Calculated properties

When Y₂Ra₂O₅ (Pbam) is calculated with r²SCAN, the DOS effective mass of electrons m_de is 0.46 m_e, the hole density-of-states effective mass is 6.69 m_e, the minimum energy separation to the next conduction band for states near the CBM is 0.70 eV, the smallest principal value of the conduction-band effective mass tensor is 0.43 m_e, the effective electron mass m_n* in the direction of largest mass is 0.55 m_e and the energy of the lowest opposite-spin conduction state above the conduction band minimum is 0.00 eV.